Simulation summary

CdZn4Se4Te (R3m), -1% biaxial strain in the (0001) plane | DFT-r2SCAN | E(ε) − E(0): 1.830 meV per atom | mean in-plane normal stress in the tension-positive convention: -1.116 GPa